DFT results

Q: What does r2SCAN give for a-InGaZnO4:H_i (168-atom supercell, sample 8, E_F at the CBM, referenced to ½H2) (remark: a learned potential made the glass; the activation energy is too high, to judge by measurements; corrected for the glass's own relaxation)?
A: The lowest formation energy plus long-range migration barrier (charge +1) is 0.13 eV.